Calculated properties

r2SCAN ΔSCF on r2SCAN+rVV10 geometries gives a surface Si atom (bonded to Cl and 2 Si, and to C of the adsorbate; 1.7 Å below the adsorbate-free surface's top heavy atom) beside reacted acetone (inserted into a surface Si-Si bond) on Si(100)-(2×1):Cl with Cl–Si–Si–Cl dimers (adsorption density 0.85 nm⁻²) (remark: other products may be lower) a binding energy Eb of the silicon 2p3/2 level with respect to the vacuum level of the surface without adsorbates (calibrated to one measured line) of 105.88 eV, an EB(Si 2p3/2) − EB(substrate Si 2p3/2) of 0.96 eV, an initial-state component of the Si 2p3/2 binding energy shift with respect to the substrate line of 0.55 eV and a Si 2p3/2 final-state shift vs. the substrate line of 0.41 eV.